formula & system & functional & remark & result \\
\hline
HCOOH(ads) → CHOH(ads) + O(ads) on Ru(0001) with 1.3 nm⁻² of preadsorbed hexafluoroacetylacetonate & 1.59 nm² cell, hfac: hexafluoroacetylacetonate & harmonic transition-state theory on r²SCAN+rVV10//rev-vdW-DF2 & the same calculation in rev-vdW-DF2 missed its lab check on clean surfaces' barriers; an adsorbed state may be short-lived & lg(k$_{fwd}$/s⁻¹) at 200 °C 1.2; lg(k$_{fwd}$/s⁻¹) at 300 °C 3.1; lg(k$_{fwd}$/s⁻¹) at 400 °C 4.4 \\
H$_{3}$PO$_{4}$-mediated Si–N bond cleavage in the Si(NH$_{2}$)$_{2}$(OH)-NHSiH$_{3}$ cluster model of SiN_x in water & 3 further explicit waters, etchant at 1 mol/L, associative path & r²SCAN-D4/SMD//B3LYP-D4 & this method missed its lab check & free energy at 25 °C of the second activated complex (2 hydrogen transfers) relative to the sum of the individual reactant free energies -45.1 kJ/mol; second-intermediate free energy referenced to the free reactants (adduct, 25 °C) -65.1 kJ/mol; G$_{rel}$ of the 3rd TS (Si-O bond-forming step, T = 25 °C, zero at separated reactants) -22.6 kJ/mol \\